{"formula": "NbWMo2B4", "sg": "Amm2", "xc": "DFT-r2SCAN", "mean Bader charge (Nb) [e]": 1.26, "mean Bader charge (W) [e]": 0.76, "mean Bader charge (Mo) [e]": 0.66, "mean Bader charge (B) [e]": -0.84}
{"formula": "orthorhombic IrPdZnIn", "sg": "Pmmm", "xc": "DFT-r2SCAN", "mean Bader charge (Ir) [e]": -0.86, "mean Bader charge (Pd) [e]": -0.47, "mean Bader charge (Zn) [e]": 0.52, "mean Bader charge (In) [e]": 0.81}
{"formula": "tetragonal Sr2Zn3Ga5", "sg": "P-4m2", "xc": "DFT-r2SCAN", "mean Bader charge (Sr) [e]": 1.36, "mean Bader charge (Zn) [e]": -0.32, "mean Bader charge (Ga) [e]": -0.35}
{"formula": "orthorhombic Pt2AuZn4", "sg": "Cmmm", "xc": "DFT-r2SCAN", "mean Bader charge (Pt) [e]": -0.85, "mean Bader charge (Au) [e]": -0.63, "mean Bader charge (Zn) [e]": 0.58}